compound  symmetry  case  theory  remark  result
SnTi<sub>3</sub>O<sub>7</sub>  P2<sub>1</sub>/m  negative charge carriers (e⁻)  HSE06 + SOC  -  thermoelectric power (TEP) at 900 K with doping of 1e+18 per cubic centimetre -811 μV K⁻¹; thermoelectric power (TEP) at 900 K with doping of 1e+19 per cubic centimetre -613 μV K⁻¹; thermoelectric power (TEP) at 900 K with doping of 1e+20 per cubic centimetre -415 μV K⁻¹; thermoelectric power (TEP) at 900 K with doping of 1e+21 per cubic centimetre -218 μV K⁻¹
C<sub>6</sub>H<sub>6</sub>N<sub>4</sub>O<sub>3</sub>Pb  P-1  negative charge carriers (e⁻)  HSE06 + SOC  The electrons are so heavy that they may hop rather than move in bands, which the calculation assumes  thermoelectric power (TEP) at 900 K with doping of 1e+18 per cubic centimetre -761 μV K⁻¹; thermoelectric power (TEP) at 900 K with doping of 1e+19 per cubic centimetre -562 μV K⁻¹; thermoelectric power (TEP) at 900 K with doping of 1e+20 per cubic centimetre -363 μV K⁻¹; thermoelectric power (TEP) at 900 K with doping of 1e+21 per cubic centimetre -151 μV K⁻¹
ordered Cd<sub>0.5</sub>Zn<sub>0.5</sub>Se  P3m1  negative charge carriers (e⁻)  HSE06 + SOC  -  thermoelectric power (TEP) at 900 K with doping of 1e+18 per cubic centimetre -376 μV K⁻¹; thermoelectric power (TEP) at 900 K with doping of 1e+19 per cubic centimetre -190 μV K⁻¹; thermoelectric power (TEP) at 900 K with doping of 1e+20 per cubic centimetre -64 μV K⁻¹
Cs<sub>2</sub>Te<sub>2</sub>  Pbam  negative charge carriers (e⁻)  HSE06 + SOC  -  thermoelectric power (TEP) at 900 K with doping of 1e+18 per cubic centimetre -724 μV K⁻¹; thermoelectric power (TEP) at 900 K with doping of 1e+19 per cubic centimetre -526 μV K⁻¹; thermoelectric power (TEP) at 900 K with doping of 1e+20 per cubic centimetre -329 μV K⁻¹; thermoelectric power (TEP) at 900 K with doping of 1e+21 per cubic centimetre -144 μV K⁻¹
Rb<sub>3</sub>SiF<sub>7</sub>  P4/mbm  holes  HSE06 + SOC  The holes are so heavy that they may hop rather than move in bands, which the calculation assumes  thermoelectric power (TEP) at 900 K with doping of 1e+18 per cubic centimetre 884 μV K⁻¹; thermoelectric power (TEP) at 900 K with doping of 1e+19 per cubic centimetre 686 μV K⁻¹; thermoelectric power (TEP) at 900 K with doping of 1e+20 per cubic centimetre 487 μV K⁻¹; thermoelectric power (TEP) at 900 K with doping of 1e+21 per cubic centimetre 286 μV K⁻¹
In<sub>6</sub>Ca<sub>2</sub>BaO<sub>12</sub>  P-6  holes  HSE06 + SOC  -  thermoelectric power (TEP) at 900 K with doping of 1e+18 per cubic centimetre 868 μV K⁻¹; thermoelectric power (TEP) at 900 K with doping of 1e+19 per cubic centimetre 670 μV K⁻¹; thermoelectric power (TEP) at 900 K with doping of 1e+20 per cubic centimetre 472 μV K⁻¹; thermoelectric power (TEP) at 900 K with doping of 1e+21 per cubic centimetre 276 μV K⁻¹
Li2Si  R-3m  electrons  r2SCAN + SOC  The undoped crystal's own electrons and holes change the coefficient by 10 μV/K or more up to 10²¹ per cm³ at 300 K, up to 10²¹ at 600 K and up to 10²¹ at 900 K, and the second set's often at heavier doping and lower temperature too. Those values hang on the overlap, and on giving electrons and holes the same relaxation time. r2SCAN can close a real gap. HSE06 gives these bands no gap  thermoelectric power (TEP) at 900 K with doping of 1e+18 per cubic centimetre -8 μV K⁻¹; thermoelectric power (TEP) at 900 K with doping of 1e+19 per cubic centimetre -8 μV K⁻¹; thermoelectric power (TEP) at 900 K with doping of 1e+20 per cubic centimetre -8 μV K⁻¹; thermoelectric power (TEP) at 900 K with doping of 1e+21 per cubic centimetre -6 μV K⁻¹
ordered Mg<sub>0.5</sub>Zn<sub>0.5</sub>Se  P3m1  holes  HSE06 + SOC  -  thermoelectric power (TEP) at 900 K with doping of 1e+18 per cubic centimetre 690 μV K⁻¹; thermoelectric power (TEP) at 900 K with doping of 1e+19 per cubic centimetre 492 μV K⁻¹; thermoelectric power (TEP) at 900 K with doping of 1e+20 per cubic centimetre 298 μV K⁻¹; thermoelectric power (TEP) at 900 K with doping of 1e+21 per cubic centimetre 131 μV K⁻¹